Simulation summary

Crystal & Symmetry & Case & Functional & Density of states within about 0.4 eV of the Fermi level [states/eV per atom] \\
\hline
Sc$_4$In$_2$O & I4/mmm, No. 139 & neutral antisite scandium on the indium sublattice, 35 atoms per supercell & HSE & 0.393 \\
Cu$_2$SiSe$_3$ & Imm2, No. 44 & - & r2SCAN+SOC & 0.115 \\
ScRhCu$_2$ & P4/mmm, No. 123 & - & OFR2 & 0.214 \\
Nb3Cr & Fm-3m & Ti substituting for Cr, 1 in 8 & r²SCAN & 1.260 \\